DFT results

With r2SCAN+rVV10 shifted to the HSE06 gap, we obtain for monoclinic manganese phosphorus trisulfide (space group #12) an absorption threshold for vertical transitions at α = 1 μm⁻¹ of 3.05 eV, a calculated E_onset − E_g of 0.12 eV, an absorption threshold for vertical transitions at α = 10 μm⁻¹ of 3.67 eV, an absorption coefficient at 589 nm from direct transitions of 0.00 per μm and a photovoltaic efficiency limit of a 0.5 μm film from direct optical transitions of 3.9 %.
With r2SCAN+rVV10, we obtain for C9H18N4O2 (space group P-1) an energy spacing of the two uppermost valence bands of 0.07 eV.
With r2SCAN meta-GGA, we obtain for V3Ru3Ir2 (space group Pmmm) a Bader volume averaged over V sites of 9.2 Å3, a Bader volume averaged over Ru sites of 15.0 Å3 and a Bader volume averaged over Ir sites of 18.2 Å3.
Calculations on orthorhombic Ca2Rh2Zn (space group #71) with r2SCAN meta-GGA yield a 11 component of the elastic stiffness tensor in Voigt notation of 127 GPa, a 12 component of the elastic stiffness tensor in Voigt notation of 98.9 GPa, a 13 component of the elastic stiffness tensor in Voigt notation of 40.6 GPa, a 22 component of the elastic stiffness tensor in Voigt notation of 144 GPa, a 23 component of the elastic stiffness tensor in Voigt notation of 45.1 GPa and a 33 component of the elastic stiffness tensor in Voigt notation of 116 GPa.
With r2SCAN meta-GGA, we obtain for hexagonal LaPd2Ga3 (space group #191) a Bader partial charge averaged over La sites of 1.53 e, a Bader partial charge averaged over Pd sites of -0.74 e and a Bader partial charge averaged over Ga sites of -0.02 e.
Calculations on CoPd2Cu (space group R-3m) with r2SCAN meta-GGA yield a net magnetization of 0.62 Bohr magnetons per atom.
Calculations on cubic CuNbF6 (space group #225) with r2SCAN meta-GGA yield an electron density-of-states effective mass of 17 mₑ, a conduction band effective density of states N_c at 300 K of 1.8e+21 cm⁻³, a ΔE to next CB of 0.00 eV, a m_h of 4.8 mₑ, a m_dh* of 27 mₑ and an effective density of states at the valence band edge at 300 K of 3.4e+21 cm⁻³.
Calculations on TbCoC2 (space group Amm2) with r2SCAN meta-GGA yield an intraband plasma frequency of 2.17 eV, a r.m.s. Fermi speed of 2.58 ×10⁵ m/s, an electrical resistivity times electron MFP of 28.8 ×10⁻¹⁶ Ω m², a smallest intraband plasma frequency of 2.06 eV, a maximum plasma frequency of 2.34 eV and a resistivity–mean free path product along the best axis of 22.8 ×10⁻¹⁶ Ω m².
Calculations on tetragonal ordered SnTe0.2Se0.8 (space group #79) with r2SCAN+rVV10 yield a 11 component of the elastic stiffness tensor in Voigt notation of 108 GPa, a 12 component of the elastic stiffness tensor in Voigt notation of 22.2 GPa, a 13 component of the elastic stiffness tensor in Voigt notation of 3.2 GPa, a 33 component of the elastic stiffness tensor in Voigt notation of 84.9 GPa, a 44 component of the elastic stiffness tensor in Voigt notation of 0.7 GPa and a 66 component of the elastic stiffness tensor in Voigt notation of 32.1 GPa.
Calculations on CaMgRh2Ge2 (space group P-3m1) with r2SCAN meta-GGA yield a volume per atom of 18.2 A^3/atom.
Calculations on orthorhombic LaAuGaAl2 (space group #44) with r2SCAN meta-GGA yield a La 5d PDOS at E_F (states/eV/La atom) of 0.40, a La 4f PDOS at E_F (states/eV/La atom) of 0.064, an Au 5d PDOS at E_F (states/eV/Au atom) of 0.048, a Ga 4s PDOS at E_F (states/eV/Ga atom) of 0.033, a Ga 4p PDOS at E_F (states/eV/Ga atom) of 0.17 and an Al 3p PDOS at E_F (states/eV/Al atom) of 0.18.
Calculations on monoclinic CuGa5S8 (space group #5) with r2SCAN meta-GGA yield a m_e* of 0.27 mₑ.
With r2SCAN meta-GGA, we obtain for orthorhombic MnCo5 (space group #65) an electric field gradient V_zz at Mn of 0.13 ×10²¹ V/m², an asymmetry parameter η of the Mn EFG tensor of 0.64, an absolute value of eQV_zz/h at the manganese nucleus of 1.05 MHz and a highest zero-field quadrupole resonance frequency of the Mn nuclei of 0.295 MHz.
Calculations on NiPd3As8 (space group R-3) with r2SCAN meta-GGA yield a (ρλ)_max (worst transport axis) of 49.4 ×10⁻¹⁶ Ω m².
With r2SCAN + spin-orbit coupling, we obtain for Rb2KInF6 (space group Fm-3m) a valence-band spin splitting of 0.00 meV, a valence-band spin-splitting coefficient α of 0.00 eV Å, a conduction-band spin splitting of 0.00 meV and a spin-splitting strength α in the conduction band of 0.00 eV Å.
Calculations on HgMn2SnCl8 (space group P2/m) with r2SCAN+U+rVV10 yield a size of the spin moment per manganese atom with spin-orbit interaction included of 4.50 μ_B.
With r2SCAN meta-GGA, we obtain for tetragonal SrPdPtSn2 (space group #119) a Pd 4d PDOS per atom integrated over occupied states of 9.4, an occupied Pd 4d band center relative to the Fermi level of -3.18 eV, a Pt 5d PDOS per atom integrated over occupied states of 9.2, an occupied Pt 5d band center relative to the Fermi level of -3.30 eV, a Sn 5s PDOS per atom integrated over occupied states of 1.5 and an occupied Sn 5s band center relative to the Fermi level of -7.72 eV.
Calculations on MnHfTiO6 (space group P42nm) with r2SCAN+U yield an electron density-of-states effective mass of 1.5 mₑ, a conduction band effective density of states N_c at 300 K of 4.4e+19 cm⁻³, a CB1–CB2 separation within the CBM spin channel of 0.25 eV, a m_h of 2.0 mₑ, a m_dh* of 2.0 mₑ and an effective density of states at the valence band edge at 300 K of 7.2e+19 cm⁻³.
Calculations on LaOsSi3 (space group I4mm) with r2SCAN meta-GGA yield a reflectance (λ = 450 nm) of 50 %, a reflectance (λ = 550 nm) of 55 %, a reflectance (λ = 633 nm) of 54 % and a reflectance (λ = 650 nm) of 54 %.
Calculations on tetragonal Y2MnCuC (space group #123) with r2SCAN meta-GGA yield a normalized volume derivative of the magnetic moment, (V/M)(dM/dV) of 0.81 and a B of 92.0 GPa.
With r2SCAN meta-GGA, we obtain for tetragonal Ti4Ru5Ga (space group #123) a Ti 3d PDOS at E_F (states/eV/Ti atom) of 0.17, a Ru 4d PDOS at E_F (states/eV/Ru atom) of 0.14, a Ga 4s PDOS at E_F (states/eV/Ga atom) of 0.005 and a Ga 4p PDOS at E_F (states/eV/Ga atom) of 0.15.
Calculations on trigonal Y2TeS2 (space group #164) with r2SCAN+rVV10 yield a 11 component of the elastic stiffness tensor in Voigt notation of 97.5 GPa, a 12 component of the elastic stiffness tensor in Voigt notation of 59.5 GPa, a 13 component of the elastic stiffness tensor in Voigt notation of 49.1 GPa, a 33 component of the elastic stiffness tensor in Voigt notation of 98.7 GPa, a 44 component of the elastic stiffness tensor in Voigt notation of 41.3 GPa and a 14 component of the elastic stiffness tensor in Voigt notation of 9.9 GPa.
With HSE06 hybrid DFT, we obtain for LiBaPaSe3 (space group P21/m) a calculated E_g of 0.00 eV.
With HSE06 hybrid DFT, we obtain for monoclinic Na3RhO4 (space group #13) a maximum absolute local magnetic moment on Rh (atomic-sphere integration) of 0.93 μ_B and a maximum absolute local magnetic moment on O (atomic-sphere integration) of 0.23 μ_B.
Calculations on orthorhombic BaSr2WN4 (space group #31) with r2SCAN meta-GGA yield an absolute value of eQV_zz/h at the strontium nucleus of 28.7 MHz, a highest zero-field quadrupole resonance frequency of the Sr nuclei of 4.77 MHz, an electric field gradient V_zz at W of 14.6 ×10²¹ V/m² and an asymmetry parameter η of the W EFG tensor of 0.33.
With r2SCAN meta-GGA, we obtain for Ba3CaAl8 (space group R3m) a ħω_p (intraband, unscreened) of 4.48 eV, an unscreened plasma energy (minimum over polarisation directions) of 4.38 eV, a lowest bulk plasmon energy of 11.47 eV, a plasmonic FOM (−Re ε/Im ε) at 633 nm of 0.46, a solar-weighted absorptance of an optically thick sample of 36 % and a daylight transmission at 10 nm thickness of 24 %.
With r2SCAN meta-GGA, we obtain for tetragonal GdNpRu2 (space group #123) a shortest Np–Ru distance of 2.84 Å and a shortest Gd–Ru distance of 3.07 Å.
Calculations on orthorhombic Mo3FeB3 (space group #63) with r2SCAN meta-GGA yield a volume per atom of 10.3 A^3/atom.
With r2SCAN+rVV10, we obtain for tetragonal CsLiMnTe2 (space group #119) an electron eff. mass (ab plane) of 1.1 mₑ and an effective electron mass in the c direction of 4.7 mₑ.
Calculations on rhombohedral Sr2AuP (space group #160) with r2SCAN+rVV10 yield an electron eff. mass (ab plane) of 0.34 mₑ and an effective electron mass in the c direction of 0.80 mₑ.
With r2SCAN meta-GGA, we obtain for monoclinic Sc2RhGe2 (space group #12) a Sc 3d PDOS at E_F (states/eV/Sc atom) of 0.57, a Rh 4d PDOS at E_F (states/eV/Rh atom) of 0.42, a Ge 4s PDOS at E_F (states/eV/Ge atom) of 0.011 and a Ge 4p PDOS at E_F (states/eV/Ge atom) of 0.19.
Calculations on hexagonal Ti4InPN2 (space group #187) with r2SCAN meta-GGA yield a density of electronic states at ε_F of 0.41 per eV per atom.